Formula; Space group; System; Theory; Remark; Result; experimental value
TeSe; P1; interstitial aluminum; the study of a defect (r2SCAN+rVV10, against HSE06's band edges); -; "defect formation energy at mid-gap under the most favorable growth conditions 2.67 eV; energy to form the interstitial from its elemental reservoir at a mid-gap Fermi level 0.18 eV"; -
potassium tetracyanothallate(III); I41/a; -; HSE06; -; calculated bandgap energy 7.17 eV; -
NiPdGe; Pnma; -; r2SCAN; -; bulk modulus B0 178 GPa; -
cubic magnesium stannide; -; -; r2SCAN; -; bulk modulus B0 46 GPa; bulk modulus = 41.66 GPa (298 K, adiabatic)
Cs4InI5; I4; -; r2SCAN+rVV10; -; magnetization M 0.00 μ_B/atom; -
Pb6SiO8; F-43m; -; a search for surface states (r2SCAN); the crystal distorts in a learned potential; "calculated intrusion of empty surface bands into the bulk gap 0.00 eV; calculated energy by which filled surface states extend into the bandgap 0.08 eV; calculated portion of the bandgap spanned by surface states 0.08 eV"; -
potassium dinitramide(12-1) slab; P21/c; -; r2SCAN; -; E_vac − E_VBM 7.32 eV; -
BiScTe3(11-20) slab; R3m; -; r2SCAN+D4; -; surface energy per unit area 0.62 J m⁻²; -